Simulation summary

Task: estimate the r2SCAN+rVV10 result for YMnB (No. 63).
Answer: net magnetization 0.00 Bohr magnetons per atom

Q: What does r2SCAN give for La₂PtO₅ (No. 2)?
A: The net magnetization is 0.00 Bohr magnetons per atom.